Computed values

Within rSCAN, Al2SiO5 in Pnma (on the lattice of Ga2SiO5) is found to have a hole mass (harmonic mean over directions) of 2.696 m_e. Within MS2, As2SeTe2 in R-3m, #166 is found to have a hole mass (harmonic mean over directions) of 0.113 m_e. ZnPdO2 in Pmna, #53 (-2% biaxial strain in the (010) plane) was studied in DFT (PBE), where its hole mass (harmonic mean over directions) equals 1.238 m_e, its energy relative to the unstrained cell equals 5.616 meV/atom and its mean in-plane stress, positive in tension equals -3.504 GPa. Within DFT (LDA), Ti3SnO8 in C2/m, #12 (-1.2% biaxial strain in the (001) plane) is found to have a hole mass (harmonic mean over directions) of 2.518 m_e, an energy relative to the unstrained cell of 2.893 meV/atom and a mean in-plane stress, positive in tension of -3.473 GPa. Within rev-vdW-DF2, PbGeO2 in P4/nmm is found to have a hole mass (harmonic mean over directions) of 1.242 m_e. Within DFT (PBEsol), hafnium zirconate (HfZrO4) in Pc, #7 (+1% biaxial strain in the (010) plane) is found to have a hole mass (harmonic mean over directions) of 1.855 m_e, an energy relative to the unstrained cell of 2.714 meV/atom and a mean in-plane stress, positive in tension of 4.280 GPa. Hf2ZrGeO8 in R3m, #160 was studied in BLYP, where its hole mass (harmonic mean over directions) equals 1.118 m_e. Within DFT (PBE), rubidium aluminate (RbAlO2) in Fd-3m, #227 (remark: doubtful) is found to have a hole mass (harmonic mean over directions) of 1.750 m_e. Within DFT (PBEsol), Cu4ICl3 in P-43m, #215 is found to have a hole mass (harmonic mean over directions) of 0.590 m_e. Ta2S5 in Pbam was studied in DFT (LDA) (remark: doubtful), where its hole mass (harmonic mean over directions) equals 0.440 m_e. Within DFT (PBE), ScPb2NbO6 in Pmm2, #25 (remark: doubtful) is found to have a hole mass (harmonic mean over directions) of 0.623 m_e. Within DFT (r2SCAN), GePN3 in Amm2, #38 is found to have a hole mass (harmonic mean over directions) of 0.854 m_e.